compound & space group & system & theory & remark & result \\
\hline
MgHgS2 & I-42d & - & LDA & - & calculated band gap 1.13 eV \\
La₄MgAgPb₂ & P4/mmm & m/n superlattice, m = 1, n = 1 & PET-MAD-S 1.6 (machine-learned potential) & - & energy of formation -0.50 eV/atom \\
YbNiPtAs2 & Cmme & 1 + 1 superlattice & MS-B86bl & doubtful & density of states within about 0.4 eV of the Fermi level 0.461 states/eV per atom \\
Hf₂Fe₃As₂ & R3m & - & PBEsol & doubtful & mean electron mass 2.50 m_e \\